Simulation summary

According to DFT (LDA), a (100)-oriented slab of Sc5GeS5 (around 11 Å in thickness, indices relative to the ordered structure's axes, outermost Sc exchanged for Y) has a density of states within about 0.2 eV of the Fermi energy of 0.281 states/eV per atom.
At the DFT-PBEsol level, a neutral oxygen interstitial defect in LaCu2Zn10 (space group P-1) (26-site supercell) shows a density of states within about 0.4 eV of the Fermi energy of 0.326 states/eV per atom.